## In3GaP2Sb2 in Cm, at 3 gigapascals
r²SCAN results
lattice parameter along the a axis: 14.16 Å
b lattice parameter: 4.240 Å
c-axis length: 7.390 Å
crystallographic density D_x: 5.474 g cm⁻³
average nearest-neighbour interatomic distance: 2.522 Å
d_min(In–first shell): 2.495 Å